DFT results

Compound & Symmetry & Theory & Remark & Result \\
\hline
Ba₃Al₃N₅ & No. 2 & HSE06 hybrid DFT & - & strongest IR peak position in HSE06 582 cm⁻¹; band strength A of the most intense infrared absorption with the HSE06 hybrid functional 2150 km/mol per formula unit; volume-normalised total infrared band strength at the HSE06 level 68.15 km/mol per Å³; HSE06 intensity of the strongest IR band as a share of the total IR intensity 18 %; maximum phonon frequency ω_max at Γ (HSE06, no NAC) 751 cm⁻¹ \\
ordered Ga₀.₅Al₀.₅N & No. 156 & HSE06 hybrid DFT & with a line 90% as strong at 607 cm⁻¹ & strongest IR peak position in HSE06 646 cm⁻¹ \\
Rb2HgF4 & I4/mmm & HSE06 hybrid DFT & - & strongest IR peak position in HSE06 347 cm⁻¹; band strength A of the most intense infrared absorption with the HSE06 hybrid functional 383 km/mol per formula unit; volume-normalised total infrared band strength at the HSE06 level 8.45 km/mol per Å³; HSE06 intensity of the strongest IR band as a share of the total IR intensity 31 %; maximum phonon frequency ω_max at Γ (HSE06, no NAC) 347 cm⁻¹ \\